Calculated properties

an ordered Mg0.5Zn0.5O(100) slab [#31] (9.8 Å film) was studied in SCAN, where its ionization potential equals 6.0 eV.
Within GGA-PBEsol, an ordered PbS0.5Te0.5(11-20) slab [#166] (8.9 Å film) is found to have an ionization potential of 4.7 eV.
The (110) surface of CdZnTe2 [I-42d] (6.7 Å film) was studied in GGA-PBEsol, where its ionization potential equals 5.3 eV.
When AlN (P63mc) is measured, the ionisation energy is 9.5 eV (air-exposed epitaxial film, unchanged after sputter and anneal, synchrotron ARUPS). an aluminium nitride(10-10) slab (16.2 Å film) was studied in GGA-PBEsol, where its ionization potential equals 5.7 eV.
Within PBEsol+D3(BJ), a Cd2AsBr(11-20) slab [#156] (6.7 Å film) is found to have an ionization potential of 5.3 eV.
Within vdW-DF-C09, a two-dimensional structure of ordered GaSe0.5S0.5 [#164] (2 layers) is found to have an ionization potential of 5.7 eV.
Within HSEsol, a two-dimensional structure of TlGaSeTe [#160] (1 layer) (remark: doubtful) is found to have an ionization potential of 5.6 eV.
The (010) surface of In4GaAs2Sb3 [Cm] (6.7 Å film) was studied in PBEsol+D3, where its ionization potential equals 4.7 eV.
a MgCdZnO3(010) slab [#8] (8.3 Å film) was studied in GGA-PBEsol, where its ionization potential equals 5.7 eV.
The (100) surface of HfTiO4 [I-4m2] (3.9 Å film) was studied in GGA-PBE, where its ionization potential equals 7.2 eV.
A two-dimensional structure of BiSbTe3 [#12] (1 layer) was studied in PBE+D3, where its ionization potential equals 5.2 eV.
Within r2SCAN+D3(BJ), a sheet of MgSn2O3 [Cmc21] (2 layers) is found to have an ionization potential of 5.1 eV.